First-principles data

PtSn3Te8 (space group No. 164), (10-10) facet, 7.4 Å film by PBE => surface formation energy 0.2 J m⁻²
PbMg (space group No. 12), (001) facet, 5.4 Å film by r2SCAN+rVV10 (remark: doubtful: it includes the strain energy of another functional's geometry) => surface formation energy 0.5 J m⁻²